r²SCAN+rVV10 gives an O atom (bonded to C and Al, and to Zr of the surface) of intact adsorbed AlMe2(OiPr) on OH-terminated m-ZrO2(-111) (4.5 bridging OH nm⁻²) (adsorbed at a surface density of 0.75 × 10¹⁴ per cm²) (remark: a bond of the surface opens) a bond length O-C of 1.45 Å, a bond length O-Al of 1.83 Å, a bond length O-Zr (to the surface) of 2.22 Å and a height above the adsorbate-free surface's top heavy atom of 0.9 Å.